formula, symmetry, theory, optical reflectivity R at 450 nm [%], optical reflectivity R at 550 nm [%], optical reflectivity R at 633 nm [%], optical reflectivity R at 650 nm [%]
HfRh4Zn2Ge, P4/mmm, r²SCAN, 50, 53, 47, 47
RbPtSi, Cmce, r²SCAN, 38, 45, 46, 44
Pd2BiAs, R-3m, r²SCAN, 56, 62, 69, 69
SrNi2P4, I4/mmm, r²SCAN, 39, 41, 43, 42
Ca3MgAg, P2_1/m, r²SCAN, 68, 75, 78, 78
Nb2AlB6, P6/mmm, r²SCAN, 51, 55, 59, 59
quaternary Heusler MnCoNiSn, -, r²SCAN, 40, 50, 53, 52
Hf6Os7Al16, Fm-3m, r²SCAN, 52, 48, 50, 50
Gd6C3Cl5, C2/m, r²SCAN, 20, 22, 22, 23
TiRh6Zn5, Cmmm, r²SCAN, 56, 51, 51, 51
C14 Laves phase DyOs2, -, r²SCAN, 58, 62, 64, 63
Ca2Rh3Ir2B4, Fmmm, r²SCAN, 45, 48, 52, 53
PtTeCl, P42/mmc, r2SCAN+rVV10, 47, 52, 51, 51
ScHf2Ir9, P4/mmm, r²SCAN, 41, 53, 58, 57
Hf5S8, R-3m, r²SCAN, 25, 13, 32, 37
Y3Mg7, C2/m, r²SCAN, 59, 57, 60, 60